Simulation summary

Task: estimate the r²SCAN on r²SCAN+rVV10 geometries result for intact adsorbed tBuNH2 on OH-terminated m-HfO2(-111) (terminal OH: 2.3 nm⁻², bridging OH: 2.3 nm⁻²) (surface concentration Γ = 0.76 nm⁻²).
Answer: adsorbate-induced vacuum level shift relative to the adsorbate-free surface -0.55 eV